Calculated properties

* Zr4RhCu (Cmmm): r²SCAN ΔE<sub>f</sub> -0.37 eV per atom
* Al<sub>2</sub>SnSe (I-42d): LDA (remark: doubtful: it includes the strain energy of another functional's geometry) ΔE<sub>f</sub> -0.21 eV per atom
* Zr<sub>5</sub>VAu<sub>2</sub> (P-4m2): PET-OMat-S (machine-learned potential) (remark: not the ground state) ΔE<sub>f</sub> -0.27 eV per atom
* In<sub>4</sub>Se<sub>5</sub>S (Cm): optB88-vdW (remark: doubtful: it includes the strain energy of another functional's geometry) ΔE<sub>f</sub> -0.56 eV per atom
* Ti<sub>2</sub>C (Cmcm): HSE06 (remark: doubtful: it includes the strain energy of another functional's geometry) ΔE<sub>f</sub> -0.73 eV per atom
* SnWPt<sub>2</sub>S<sub>4</sub>Se<sub>4</sub> (C2/m): r²SCAN (remark: doubtful: it includes the strain energy of another functional's geometry) ΔE<sub>f</sub> -0.46 eV per atom
* NiPtCl6 (R-3): HSE06 ΔE<sub>f</sub> -0.69 eV per atom
* Mg<sub>3</sub>VRh<sub>4</sub> (P4/mmm): r²SCAN ΔE<sub>f</sub> -0.55 eV per atom
* GaAlAsN (P3m1): HSE06 (remark: doubtful: it includes the strain energy of another functional's geometry) ΔE<sub>f</sub> -0.31 eV per atom
* Fe<sub>4</sub>Pt<sub>5</sub> (I4/mmm): rVV10 (remark: doubtful: it includes the strain energy of another functional's geometry) ΔE<sub>f</sub> -0.07 eV per atom
* In2Al2PSb2As (Pmm2): MACE-MPA-0 (machine-learned potential) ΔE<sub>f</sub> -0.23 eV per atom
* Pb5S3Te2 (C2/m): PBEsol ΔE<sub>f</sub> -0.46 eV per atom
* Na<sub>2</sub>LiInBr<sub>2</sub>Cl<sub>4</sub> (P1): vdW-DF-C09 ΔE<sub>f</sub> -1.86 eV per atom
* In<sub>2</sub>TeS<sub>4</sub> (C2/m): rVV10 ΔE<sub>f</sub> -0.43 eV per atom
* WVGe2Si2 (Cm): HSE06 (remark: doubtful: it includes the strain energy of another functional's geometry) ΔE<sub>f</sub> -0.22 eV per atom
* AlBr<sub>2</sub>I (P6<sub>3</sub>/mmc): PBEsol ΔE<sub>f</sub> -0.56 eV per atom